DFT results

DFT (r2SCAN) gives VSiC2 (space group P63mc) a formation energy of -0.02 eV/atom.
DFT (PBEsol) gives Ru3Al (space group Immm) a formation energy of -0.12 eV/atom.
DFT (LDA) predicts that SnPbSeTe (space group Pmm2) has a formation energy of -0.34 eV/atom.
DFT (PBEsol) predicts that cubic dititanium carbide has a formation energy of -0.71 eV/atom.
DFT (r2SCAN) gives Ta2Nb3C5 (space group R-3m) a formation energy of -0.72 eV/atom.
PET-OMat-S (machine-learned potential) gives Zr2VIr3Si3 (space group Amm2) a formation energy of -0.93 eV/atom.
PET-OMAD-S (machine-learned potential) predicts that W2Mo2Se7Te (space group Pm) (remark: doubtful: it includes the strain energy of another functional's geometry) has a formation energy of -0.57 eV/atom.
TPSS predicts that Hf2VN3 (space group P-3m1) (remark: doubtful: it includes the strain energy of another functional's geometry) has a formation energy of -1.55 eV/atom.
AM05 gives a nanosheet of Ni2SeTe a formation energy of -0.15 eV/atom.
DFT (LDA) gives W2MoN3 (space group Immm) a formation energy of -0.28 eV/atom.
rSCAN predicts that TaNbP2 (space group P-6m2) (remark: doubtful: it includes the strain energy of another functional's geometry) has a formation energy of -1.09 eV/atom.
DFT (r2SCAN) gives Zr2Cd (space group I4/mmm) (remark: doubtful: it includes the strain energy of another functional's geometry) a formation energy of -0.13 eV/atom.
PET-MAD-S 1.6 (machine-learned potential) predicts that lithium hexafluoroarsenate(V) (space group R-3) has a formation energy of -2.50 eV/atom.
rev-vdW-DF2 gives TiNb (space group P3m1) (remark: doubtful: it includes the strain energy of another functional's geometry) a formation energy of 0.16 eV/atom.
SevenNet-l3i5+D3(BJ) (machine-learned potential) gives Ge2ZrO6 (space group Immm) a formation energy of -1.82 eV/atom.
DFT (PBE) gives Sn2GeSeTe2 (space group P3m1) a formation energy of -0.26 eV/atom.